crystal; space group; system; theory; result
strontium thiogallate (SrGa2S4); Cccm; point defect H_i; the study of a defect in DD-RSH-CAM (on r2SCAN's structures); "acceptor charge transition level (CTL) of the defect above E_V in DD-RSH-CAM 3.03 eV; distance of the deepest charge transition level from the closer band edge, calculated with DD-RSH-CAM 1.72 eV; DD-RSH-CAM donor ionization energy 1.72 eV"
strontium thioaluminate (SrAl2S4); Cccm; point defect V_S; the study of a defect in DD-RSH-CAM (on r2SCAN's structures); "acceptor charge transition level (CTL) of the defect above E_V in DD-RSH-CAM 4.94 eV; distance of the deepest charge transition level from the closer band edge, calculated with DD-RSH-CAM 2.64 eV; DD-RSH-CAM depth of the anion-vacancy donor level below the CBM 3.27 eV"